Computed values

| formula | space group | method | coherence fraction κC/(κP + κC) at room temperature from r2SCAN BTE calculations [%] | κL,max/κL,min at room temperature (r2SCAN, BTE) | smallest principal value of the lattice thermal conductivity tensor at room temperature from the Boltzmann transport equation with r²SCAN [W m⁻¹ K⁻¹] | average phonon linewidth-to-frequency ratio at room temperature from the Boltzmann transport equation with r2SCAN [%] | average κL at room temperature (BTE, r2SCAN) [W m⁻¹ K⁻¹] |
|---|---|---|---|---|---|---|---|
| Cu2HgSiTe3Se | Cm, #8 | Boltzmann equation in r2SCAN | 5.13 | 1.21 | 1.45 | 3.31 | 1.65 |